Calculated properties

HSE06 on r2SCAN geometries gives an O atom (bonded to 3 In and 1 Zn; to 4 In without the defect; 3.52 Å from the defect) at an O vacancy (charge +2; the missing O was bonded to 2 In and 2 Zn; nearest metals Zn at 2.0 Å, In at 2.2 Å, In at 2.5 Å, Zn at 2.6 Å and Ga at 3.1 Å) in amorphous InGaZnO4 (remark: such values missed their lab check; a learned potential made the glass; includes a lasting rearrangement of the glass; the sign means little, as η is near 1) a quadrupole coupling C_Q of ¹⁷O of 2.52 MHz.